First-principles data

Task: estimate the r2SCAN+rVV10 result for monoclinic (P21/c) ZrO2 with Gd on 6.25% of the cation sites and compensating vacancies on 1.56% of the O sites (clamped to the polar phase's (001) plane at -1% biaxial strain, in its own lowest orientation, one quasi-random Zr30Gd2O63 cell).
Answer: average Z*_Born(Gd) 3.98 e, average Z*_Born(Zr) 5.28 e and average Z*_Born(O) -2.64 e

Q: What does r2SCAN+rVV10 give for Pca2₁ Hf0.5Zr0.5O2 with 3.12% Ti on the cation sites (cell relaxed to zero stress, single Zr16Hf15TiO64 SQS, all units switched together via the tetragonal structure)?
A: The mean anion–cation relative displacement is 0.570 Å and the path-averaged effective charge of an anion is -1.96 e.

Q: What does LAK give for Nb4CoP in P4/mcc (geometry optimized at the r²SCAN level)?
A: The v_F (Fermi-surface average) is 2.48 ×10⁵ m/s.

Q: What does r2SCAN+rVV10 give for an inhibitor layer of butylamine (bound by BuNH2 + OH* → C4H10N* + H2O) on a-HfO2 (6.7 OH/nm²) (1.19 nm² surface unit cell) (remark: this method missed its lab check on layers' densities and losses; one patch of a glass that a learned potential made)?
A: The stepwise reaction energy per added molecule for a coverage increase from 0 to 0.8 molecules/nm² is 0.34 eV, the stepwise reaction energy per added molecule for a coverage increase from 0.8 to 1.7 molecules/nm² is 0.41 eV, the stepwise reaction energy per added molecule for a coverage increase from 1.7 to 2.5 molecules/nm² is 0.32 eV and the stepwise reaction energy per added molecule for a coverage increase from 2.5 to 3.3 molecules/nm² is 0.46 eV.

Task: estimate the r2SCAN ΔSCF on r2SCAN+rVV10 geometries result for a C atom (in C7H18NSi, which has no bond to the surface; bonded to 3 H and Si; C-Si 1.87 Å) of reacted trimethyl(pyrrolidino)silane (turned into C7H18NSi (with H from the slab, with no bond to the surface)) on (111) surface of TiN with a full oxygen overlayer where the next nitrogen layer would lie and hydrogen on every third oxygen atom (surface coverage 1.08 nm⁻²) (remark: not checked against measurements; an idealized termination; other products may be lower; a charge-transfer final state, so the main line may lie higher).
Answer: core-level C 1s binding-energy shift (relative to C bonded to 3 H and Si in gaseous SiMe3(NC4H8), after adding the adsorbate-free surface's work function) 0.19 eV and final-state (screening) part of the C 1s shift (relative to C bonded to 3 H and Si in gaseous SiMe3(NC4H8), after adding the adsorbate-free surface's work function) -1.61 eV

Task: estimate the rev-vdW-DF2 result for Cp adsorbed on Si-terminated Mo3Si(110).
Answer: net adsorbate charge (Bader partitioning of the electron density) -0.52 e, ΔΦ (after minus before adsorption) at one adsorbate per 1.35 nm² -0.30 eV and highest harmonic vibrational frequency of the adsorbate 3141 1/cm

Q: What does PBE0-D3(BJ) give for the gas-phase reaction AlMe2(OMe) → AlMe2 + OMe?
A: The initial-state Al-O bond length for the ligand that is lost is 1.696 Å, the total WMBO to the leaving ligand is 0.81, the relaxed bond stiffness (inverse compliance) of the bond being cleaved is 389 N/m, the q_Bader(leaving ligand) in the reactant is -0.85 e and the electronic dissociation energy to frozen fragments is 480 kJ mol⁻¹.

Q: What does ωB97M-V//ωB97X-D3(BJ) give for gaseous AlCl2(NCMe) (name: (acetonitrile)dichloroaluminium) (remark: not checked against measurements)?
A: The AEA (anion consists of loosely bound fragments) is 2.14 eV.

Q: What does DD-r2SCAN give for a N-on-O antisite defect in sinoite (disilicon dinitride oxide) (most stable configuration of each charge state) (remark: the supercell may bias an open shell's anisotropy; not checked against measurements)?
A: The linear strain dependence of the formation energy under in-plane biaxial tension on (001), defect charge +1, Fermi level pinned at the valence band edge is -38 meV/% and the dE_f/dε (uniaxial stress ∥ [100], tensile ε > 0, q = +1, E_F = E_VBM) is 7 meV/%.

Task: estimate the LC-ωPBE-D3(BJ)/SMD//B3LYP-D4 result for the aqueous oxidation of the Si-Si bond of SiH(OH)-SiH2 in the ring SiH(OH)(SiH2)3 (a cluster model of amorphous silicon) by peracetic acid (3 further explicit waters, etchant at 1 mol/L, multistep oxidation) (remark: this method missed its lab check).
Answer: ΔG‡(25 °C, largest rise from reactants or any earlier minimum) 85.9 kJ mol⁻¹ and log10 of the reaction rate per bond in 1/s from the Eyring equation at 25 °C with 1 M etchant -2.3

Q: What does r2SCAN+rVV10 give for the reaction O-H* + HfCl4 → O-HfCl3* + HCl (first ligand exchange) on hydroxylated rutile SnO2(110) with 4.7 on-top OH and 4.7 bridging OH per square nanometre (surface cell area 1.29 nm²) (remark: sensitive to the slab's thickness)?
A: The d_Hf-O (new bond, final state) is 1.89 Å.

Q: What does transition-state theory on HSE06-D3(BJ)//r2SCAN+rVV10 give for the reaction O-[C4H12NSi]* + AlMe3 → O-AlMe2* + [C4H12NSi]Me (AlMe3 = trimethylaluminium) at a full inhibitor layer of bis(dimethylamino)dimethylsilane (bound by SiMe2(NMe2)2 + H* → SiC4H12N* + C2H7N; 1.8 per nm²), less one molecule per cell, on amorphous Al2O3 with 7.2 OH per nm² (1.11 nm² cell, gas at 10 Pa) (remark: not checked against measurements; from a constrained structure, not a true saddle; one patch of a glass that a learned potential made; other bonds change too; the slab has a lower form; with estimated vibrations)?
A: The log10 of the rate constant from the adsorbed state in s⁻¹ at 250 °C is -0.5.